{"compound": "RuIrBr6", "space_group": "P-31m", "system": "I substituting for Br, 1 in 18", "method": "PBE+D3(BJ)", "N(E) within ~0.4 eV of E_F [states/eV per atom]": 0.380}
{"compound": "In2H2Cl3F", "space_group": "Fmmm", "method": "PET-MAD-S 1.6 (machine-learned potential)", "formation energy per atom [eV per atom]": -1.0}